First-principles data

[LDA (VWN)] Ta4Mo, slab cut parallel to the (001) plane, about 8 Å thick ({100} on the underlying cubic axes), with Zr for the outermost Ta: theoretical band-gap energy = 0.00 eV
[r2SCAN meta-GGA] orthorhombic MgHgSe2 [Pmn2_1], substitutional Cl impurity at the Se site (next to 1 Hg and 3 Mg), 1 in 16: ΔE_sub = -0.07 eV
[HSE06 hybrid DFT] monoclinic YTl2BiS4 [P2/m], neutral antisite S on the Bi sublattice, 32-atom cell, from the pure elements (remark: doubtful: it includes the strain energy of another functional's geometry): formation energy E_f = 3.01 eV
[r2SCAN meta-GGA] tetragonal VPt4 [I4/m]: lattice constant a = 6.186 Å, c-axis lattice parameter = 3.859 Å, density ρ = 18.70 g cm⁻³, mean distance to the closest neighbouring atom = 2.715 Å, minimum interatomic distance = 2.712 Å
[GGA-PBEsol] T′-La2CuO4, substitutional Mg impurity at the Cu site, 1 in 5: ΔE_sub = -3.36 eV
[PET-MAD-S 1.6 (machine-learned potential)] Ta2Mo5 [I4/mmm] (remark: without LO-TO splitting): highest Γ-point phonon frequency = 240 cm^-1
[r2SCAN+D3(BJ)-ATM] monoclinic In5As2Sb3 [Cm], neutral interstitial O atom, 30-atom cell, from the pure elements: formation energy E_f = -0.98 eV
[GGA-PBEsol] Zn5S2Se3 [Cm], As substituting for Se (site 2 of 3), 1 in 9: lattice constant a = 6.735 Å, length of lattice vector b = 3.890 Å, c-axis lattice parameter = 16.19 Å, average distance from the impurity site to the 4 nearest atoms = 2.381 Å, ΔV_atom/V_atom = -0.130 %